First-principles data

At the HSE level, N_O + H near the interface of amorphous HfO2 on amorphous In3GaZn2O8 (2.6 Å deep in a-In3GaZn2O8, measured from interface 1) (remark: one site in one model; the glass itself may hold the carrier; the passivant doesn't stay bonded at the defect; a nearby site is lower; a lower state of another sort isn't counted; includes a wider rearrangement of the stack; this method missed its lab check) shows an E_t − E_v (+5/0), a-In3GaZn2O8 of 1.58 eV.
According to HSE, N_O near the a-Al2O3/a-In3GaZn2O8 interface (0.2 Å from interface 1 in a-Al2O3, coordinated by 3 Al) (remark: one site in one model; this method missed its lab check) has an E_t − E_v (+1/-1), a-In3GaZn2O8 of 1.53 eV, a thermodynamic transition level (+1/-1), energy below the conduction band minimum of amorphous In3GaZn2O8 of 0.73 eV, an E_t − E_v (+1/-1), a-Al2O3 of 1.37 eV and a thermodynamic transition level (+1/-1), energy below the conduction band minimum of amorphous Al2O3 of 4.07 eV.